Computed values

When Zn3FeO4 in Pmn21 is calculated with r2SCAN+U, the density is 5.45 g cm⁻³ and the energy above the convex hull of competing phases is 29 meV per atom.